First-principles data

We ran PET-OMat-S (machine-learned potential) on CrNi6Rh (P4/mmm, tetragonal) and found that its bulk modulus K is 194 GPa. We ran GGA-PBEsol on La3Cu2O7 (I4/mmm) and found that its bulk modulus K is 174 GPa. We ran MACE-MPA-0 (machine-learned potential) on Cd2CsSb2Tl (P-3m1, trigonal) and found that its bulk modulus K is 20 GPa. When Ag7In (Fm-3m, cubic) is calculated with GGA-PBEsol, the bulk modulus K is 113 GPa. When C4H20B4Br2N2O6 (P-1, triclinic) (P = 3 GPa) is calculated with r2SCAN+D3(BJ), the bulk modulus K is 32 GPa. When N8SnZr5 (F-43m, cubic) is calculated with GGA-PBEsol, the bulk modulus K is 209 GPa. When V4Mn (I4/m) is calculated with MACE-MPA-0 (machine-learned potential), the bulk modulus K is 207 GPa. We ran SevenNet-l3i5 (machine-learned potential) on KBe2BO3H2 (R32) (remark: doubtful: it relaxed to a cell whose proportions differ from the given one's by over 8%) and found that its bulk modulus K is 58 GPa. We ran GGA-PBEsol on AsCu3 (Pm-3m, cubic) and found that its bulk modulus K is 142 GPa. When Co2FeNi (P4/mmm, tetragonal) is calculated with MACE-MPA-0 (machine-learned potential), the bulk modulus K is 174 GPa. When Mo8Ni (I4/mmm, tetragonal) is calculated with GGA-PBEsol, the bulk modulus K is 267 GPa. We ran SevenNet-0 (machine-learned potential) on TaW2 (P6_3/mmc, hexagonal) and found that its bulk modulus K is 249 GPa. When Co6Fe5Ga (Cmmm, orthorhombic) is calculated with MACE-MPA-0 (machine-learned potential), the bulk modulus K is 206 GPa. We ran MACE-MPA-0 (machine-learned potential) on In2O2ScY5 (Amm2, orthorhombic) and found that its bulk modulus K is 67 GPa. We ran GGA-PBEsol on Al2Co3Mn (P4/mmm, tetragonal) and found that its bulk modulus K is 202 GPa. When Zr2TaMoGe2 (Pmc21) is calculated with PET-OMat-S (machine-learned potential), the bulk modulus K is 157 GPa.